{"formula": "(11-20)-oriented LiLuSTe surface", "sg": "P3m1", "case": "6.1 Å thick film", "xc": "LDA", "remark": "doubtful: it includes the strain energy of another functional's geometry", "E_surf [J m-2]": 0.76}
{"formula": "Hf2Si", "sg": "I4/mcm", "case": "Cu-on-Hf substitution (Cu_Hf), 25% Cu substitution", "xc": "N12", "D(E) averaged from about 0.4 eV below to about 0.4 eV above EF [states/eV per atom]": 0.692}
{"formula": "Co4Pt5Zn", "sg": "P4/mmm", "case": "Fe-on-Pt substitution (Fe_Pt) (site 1 of 3), 20% Fe substitution", "xc": "LDA (VWN)", "D(E) averaged from about 0.4 eV below to about 0.4 eV above EF [states/eV per atom]": 1.031, "DOS spin polarization near EF [%]": -48.32, "M_tot per cell [μ_B]": 10.89, "largest single-site spin moment (m_max) [μ_B]": 2.636}
{"formula": "Ni3Cu5", "sg": "Cmmm", "xc": "PET-OMat-S (machine-learned potential)", "mean atomic volume [Å³/atom]": 11.3}
{"formula": "ScAs", "sg": "P63/mmc", "case": "Ti-on-Sc substitution (Ti_Sc), substitution level 1/16", "xc": "SG4", "D(E) averaged from about 0.4 eV below to about 0.4 eV above EF [states/eV per atom]": 0.273}
{"formula": "SrMg2PtGa", "sg": "I4mm", "xc": "SevenNet-0 (machine-learned potential)", "compression modulus [GPa]": 40}
{"formula": "TiPdSi", "sg": "Pnma", "case": "Mg-on-Ti substitution (Mg_Ti), substitution level 1/8", "xc": "HSE06", "computed energy separation between the highest filled and lowest empty states [eV]": 0.000}
{"formula": "Ni6AuZn5", "sg": "P2/m", "xc": "HSE06", "D(E) averaged from about 0.4 eV below to about 0.4 eV above EF [states/eV per atom]": 0.248}
{"formula": "Ru2IrCuAl2", "sg": "P4/mmm", "case": "Au-on-Ru substitution (Au_Ru), substitution level 1/8", "xc": "TPSS", "D(E) averaged from about 0.4 eV below to about 0.4 eV above EF [states/eV per atom]": 0.808}
{"formula": "CrB-type ScSi", "sg": "Cmcm", "case": "W substituting for Sc, 1 in 14", "xc": "PET-OMat-S (machine-learned potential)", "ΔE_sub [eV]": 2.00}
{"formula": "In2S3", "sg": "Cm", "case": "2D form, 1 monolayer", "xc": "TPSS", "remark": "doubtful", "conduction-band effective mass [m₀]": 0.40}
{"formula": "HfMoN", "sg": "P4/nmm", "xc": "HSE06", "D(E) averaged from about 0.4 eV below to about 0.4 eV above EF [states/eV per atom]": 0.298}
{"formula": "Ir4Ni5", "sg": "I4/mmm", "xc": "r2SCAN", "mean atomic volume [Å³/atom]": 12.3}
{"formula": "NbFe", "sg": "Pm-3m", "xc": "HSE06", "D(E) averaged from about 0.4 eV below to about 0.4 eV above EF [states/eV per atom]": 0.674, "DOS spin polarization near EF [%]": 33.09, "largest single-site spin moment (m_max) [μ_B]": 2.669}
{"formula": "NbMoCo4", "sg": "P-3m1", "xc": "PBEsol", "frequency of the lowest Γ-point optical mode (negative values denote imaginary frequencies) [1/cm]": 61.31}
{"formula": "Ag3TeSe3Br", "sg": "R3m", "case": "As-on-Se substitution (As_Se), substitution level 1/12", "xc": "DD-r2SCANH", "computed energy separation between the highest filled and lowest empty states [eV]": 1.286, "M_tot per cell [μ_B]": 1, "largest single-site spin moment (m_max) [μ_B]": 0.328}
{"formula": "(110)-oriented Ti3IrO surface", "sg": "Cmcm", "case": "11.4 Å thick film", "xc": "PBEsol", "remark": "doubtful: the cells may differ in a second way, such as a distortion that only some of them made, so their differences needn't come from the stated change", "E_vac − EF [eV]": 3.48}
{"formula": "KNa2P", "sg": "Pmmn", "case": "neutral P interstitial, 32-atom cell, from the pure elements", "xc": "r2SCAN+rVV10", "remark": "doubtful: it includes the strain energy of another functional's geometry", "energy of formation [eV]": 0.20}
{"formula": "InGa3PAs3", "sg": "P1", "xc": "LDA", "remark": "doubtful: the gap is so narrow that the bands may be crossed or inverted", "computed band gap Eg [eV]": 0.04}
{"formula": "(110)-oriented Ti2TaRh3 surface", "sg": "P4/mmm", "case": "8.2 Å thick film", "xc": "HSE06", "D(E) averaged from about 0.2 eV below to about 0.2 eV above EF [states/eV per atom]": 0.533}
{"formula": "Mg2Rh3In", "sg": "P4/mmm", "case": "Sn-on-In substitution (Sn_In), substitution level 1/4", "xc": "PET-OMat-S (machine-learned potential)", "ΔE_sub [eV]": -0.46}
{"formula": "Sr15CaSb4As4", "sg": "Imm2", "xc": "r2SCAN+SOC", "D(E) averaged from about 0.4 eV below to about 0.4 eV above EF [states/eV per atom]": 0.459}
{"formula": "GaAlSb2", "sg": "C222", "case": "neutral Ga-on-Al antisite (site 1 of 2), 24-atom cell, from the pure elements", "xc": "r2SCAN", "energy of formation [eV]": 0.07}
{"formula": "PtSSe", "sg": "P-3m1", "case": "sheet, 1 layer", "xc": "optB88-vdW", "remark": "doubtful", "electron affinity χ [eV]": 4.15}